DFT results

Formula  Space group  Case  Method  Remark  Ionization energy [eV]
chalcopyrite CdGeAs2(110)  -  slab thickness = 4.2 Å  HSE06+D3(BJ)  -  5.71
H1 Si4  -  2D sheet  DFT-PBE  -  4.71
Al1 As3 Ga1 In1(11-20)  P3m1  slab thickness = 4.2 Å  DFT-HSE06  -  5.76
β-Ga2O3(100)  -  slab thickness = 11.9 Å  HSE06@PBE  -  8.37
B3 N1 P2(100)  Imm2  slab thickness = 9.0 Å  DFT-r2SCAN  -  5.86
delafossite LaCuO2  R-3m  (11-20) surface, 3.9 Å film  DFT-PBE  -  4.15
AlBP2  P3m1  (11-20) surface, 3.5 Å film  HSE06@PBE  -  6.01
S3 Sb2  R-3m  2D sheet, thickness 1 layer  PBE+D3  -  5.68
K1 Mg1 Sb1(10-10)  P6_3mc  slab thickness = 4.2 Å  PBE0@PBE  -  4.26
As1 Ga1 P2  Cm  2D sheet, thickness 1 layer  optB88-vdW  doubtful  5.64
Bi1 Ge2 Sb1 Te5(010)  Cm  slab thickness = 12.3 Å  DFT-PBE  -  4.60
chalcopyrite MgGeP2(110)  -  slab thickness = 6.1 Å  rev-vdW-DF2  -  5.41
Ba2CaMoO6  Fm-3m  (110) surface, 11.8 Å film  DFT-PBEsol  -  4.96
Ge1 Se1 Sn1 Te1(11-20)  R3m  slab thickness = 4.2 Å  r²SCAN+rVV10  -  4.83
Na3In2CoO6  C2/m  (010) surface, 9.4 Å film  DFT-PBEsol  -  3.65
rhombohedral BiAlO3(11-20)  R3c  slab thickness = 10.8 Å  HSE06@PBE  -  6.71